| formula | symmetry | system | method | remark | result | measured |
|---|---|---|---|---|---|---|
| monoclinic BiSc₃Ti₅O₁₆ | C2/m | no spin | DFT-r2SCAN | - | V/N 12.8 Å³/atom | - |
| orthorhombic TbPtGe | Pnma | - | DFT-r2SCAN | - | theoretical density 12.15 g/cm^3; ΔE vs. competing phases 9 meV per atom; DOS(EF) 0.41 per eV per atom | - |
| Si12O23 | P2 | (010) surface | DFT-r2SCAN | may be polar | E_surf 1.49 J m⁻² | - |
| trigonal AuHf₄Te₈ | P-3m1 | (0001) surface | DFT-r2SCAN | - | workfunction 4.39 eV | - |
| Y5Ir4Ge10 | P4/mbm | - | DFT-r2SCAN | - | heat of formation -0.84 eV per atom | - |
| monoclinic LiGdMo₂O₈ | P2/c | - | DFT-r2SCAN | - | heat of formation -2.58 eV per atom | - |
| orthorhombic K₂NiTe₂ | Immm | - | the study of doping limits (r2SCAN+rVV10, against HSE06's band edges) | - | p-type doping limit above the VBM -0.83 eV; n-type doping limit below the CBM 0.33 eV | - |
| tetragonal MgZnO₂ | P4/mmm | - | DFT-HSE06 | - | theoretical E_gap 3.50 eV | Mg0.5Zn0.5O (alloy): band gap 4.5 eV (film, metastable solid solution) |
| PbMgTeO6 | P321 | - | DFT-r2SCAN | - | modulus of rigidity 72 GPa; Young's modulus E 184 GPa | - |
| ScHf6TiN10 | Cm | - | DFT-r2SCAN | - | heat of formation -1.91 eV per atom | - |
| Ag4SCl2 | Fd-3m | - | r2SCAN+rVV10 | - | magnetic moment per atom 0.00 Bohr magnetons per atom | - |
| orthorhombic Gd₇HfV₇SiO₃₂ | Fmm2 | (100) surface | DFT-r2SCAN | - | E_surf 0.46 J m⁻² | - |
| trigonal BiScTeO₆ | P-31c | - | DFT-r2SCAN | - | bulk elastic modulus 139 GPa | - |
| hexagonal Ac₃CuSiSe₇ | P6₃ | - | r2SCAN+rVV10 | - | heat of formation -1.73 eV per atom | - |
| CrFeCo3RhSi2 | Pmm2 | - | DFT-r2SCAN | - | highest magnetic moment on any atom 3.09 μ_B; magnetization 1.26 T; abs(P(EF)) 100 %; magnetic energy difference ΔE = E_other − EFM (lowest-energy other order) 74 meV per magnetic atom | - |
| trigonal Zr₁₃Hg₆N₈ | P-3m1 | (0001) surface | DFT-PBEsol | - | E_surf 0.89 J m⁻² | - |